DFT results

methylated amorphous SiO2 (a model of SiOCH), with 2.8 Si-CH3 and 1.4 OH per nm², reaction O-H* + SiH3(NiPr2) → O-SiH3* + HNiPr2 (SiH3(NiPr2) = (diisopropylamino)silane), 1.45 nm² cell
functional: r2SCAN+rVV10
remark: one patch of a glass that a learned potential made; the slab may have a lower form
transition-state Bader charge of the reacting O atom: -1.59 e
transition-state Bader charge of the reacting H atom: 0.53 e
transition-state Bader charge of the reacting Si atom: 2.88 e
transition-state Bader charge of the reacting N atom: -1.39 e